{"compound": "L21 MgNi2Sn", "system": "(001) single crystal, transport along [110], fully diffuse surface scattering (p = 0)", "method": "r2SCAN + a Boltzmann size-effect model", "remark": "not checked against measurements; its bulk resistivity comes from a calculation that missed its lab check", "square-wire resistivity at 295 K and 5 nm linewidth [uOhm cm]": 27.0, "square-wire resistivity at 295 K and 10 nm linewidth [uOhm cm]": 18.0, "square-wire resistivity at 295 K and 20 nm linewidth [uOhm cm]": 13.3}
{"compound": "MgCu2-type Al2Sc", "system": "(111) single crystal, in-plane transport perpendicular to [10-1], fully diffuse surface scattering (p = 0)", "method": "r2SCAN + a Boltzmann size-effect model", "remark": "not checked against measurements; its bulk resistivity comes from a calculation that missed its lab check", "square-wire resistivity at 295 K and 5 nm linewidth [uOhm cm]": 44.0, "square-wire resistivity at 295 K and 10 nm linewidth [uOhm cm]": 29.7, "square-wire resistivity at 295 K and 20 nm linewidth [uOhm cm]": 22.5}
{"compound": "γ-TiCu", "system": "(001) single crystal, in-plane transport perpendicular to [100], fully diffuse surface scattering (p = 0)", "method": "r2SCAN + a Boltzmann size-effect model", "remark": "not checked against measurements; its bulk resistivity comes from a calculation that missed its lab check", "square-wire resistivity at 295 K and 5 nm linewidth [uOhm cm]": 34.1, "square-wire resistivity at 295 K and 10 nm linewidth [uOhm cm]": 24.8, "square-wire resistivity at 295 K and 20 nm linewidth [uOhm cm]": 20.2}
{"compound": "B19 WIr", "space_group": "Pmma", "system": "(100) top surface, current along [010], single crystal with fully diffuse surfaces", "method": "r2SCAN + a Boltzmann size-effect model", "remark": "not checked against measurements; its bulk resistivity comes from a calculation that missed its lab check", "square-wire resistivity at 295 K and 5 nm linewidth [uOhm cm]": 21.1, "square-wire resistivity at 295 K and 10 nm linewidth [uOhm cm]": 16.8, "square-wire resistivity at 295 K and 20 nm linewidth [uOhm cm]": 14.3}